DFT results

Within r2SCAN+rVV10, a Ga atom (in C2H6Ga; bonded to 2 C, and to 2 O of the surface) of reacted GaMe3 (split into C2H6Ga (on O) and CH3 (on Ga)) on amorphous InGaZnO4 with 6.9 OH per nm² (coverage 0.86 per nm²) (remark: one small patch, and a learned potential made the glass; the surface is metastable, as it has a lower form; other products may be lower) is found to have a bond distance R(Ga–C) of 1.96 Å, a shortest adsorbate–surface Ga–O distance of 1.90 Å, a Ga-O bond length to surface (max) of 2.03 Å and a perpendicular height above the outermost heavy atom of the adsorbate-free substrate of 0.7 Å.